Calculated properties

## Bi3 S2 Sb3 Se1 Te6, free-standing 2D crystal, biaxial strain ε<sub>∥</sub> = +0.8%
DFT (PBEsol) results
remark: doubtful
electron affinity: 4.3 eV

## Hf1 Se8 Sn2 Zr1, free-standing 2D crystal, using the HfZrSn<sub>2</sub>S<sub>8</sub> cell parameters
r²SCAN+rVV10 results
electron affinity: 5.1 eV

## S1 Sc6 Se4 Te4, free-standing 2D crystal
r2SCAN meta-GGA results
electron affinity: 5.0 eV

## WCrO6, sheet
PBE+U results
remark: doubtful
electron affinity: 7.9 eV

## Cd1 O4 Pb3, free-standing 2D crystal, biaxial strain ε<sub>∥</sub> = +2.4%
DFT (PBEsol) results
remark: doubtful
electron affinity: 2.6 eV

## Mo1 Se1 Te1, free-standing 2D crystal
DFT (PBEsol) results
remark: doubtful
electron affinity: 4.1 eV

## tungsten ditelluride, free-standing 2D crystal
PBE0@PBE results
electron affinity: 3.0 eV

## Pt1 Se2 Te2 Zr1, free-standing 2D crystal
DFT-LDA results
remark: doubtful
electron affinity: 4.8 eV

## S4 Sn1 Zr1, free-standing 2D crystal, using the ZrSnSe<sub>4</sub> cell parameters
HSE06 hybrid DFT results
electron affinity: 6.1 eV

## BaSb2Te4, sheet
DFT (PBEsol) results
electron affinity: 4.6 eV

## Bi1 In1 Sb4 Se6 Te3, free-standing 2D crystal, biaxial strain ε<sub>∥</sub> = +4.8%
r²SCAN+D4 results
remark: doubtful
electron affinity: 5.0 eV

## Ge1 Se2 Sn1, free-standing 2D crystal, in-plane uniaxial ε = +0.8%, ⊥ shortest lattice translation
DFT (PBEsol) results
remark: doubtful
electron affinity: 3.4 eV